Calculated properties

At the HSE06 level, Ag2Al2S3Te (C2) shows a theoretical band gap of 2.63 eV.
At the LDA level, HfFe5 (F-43m) (+2% equibiaxial strain in (001)) shows a magnetic moment of 1.55 μB/atom.
According to PBEsol, W6PtRh (P4/mmm) has a volume of 15.3 Å³/atom.
At the r2SCAN+D4 level, Bi2S3 (P21/m) shows an onset of strong absorption (10 per μm) of 2.153 eV, a reflectance at 589 nm of 39.69 %, a refractive index at 589 nm of 4.367, an extinction coefficient at 589 nm of 0.398, a refractive index at 193 nm of 0.981 and an extinction coefficient at 193 nm of 1.497.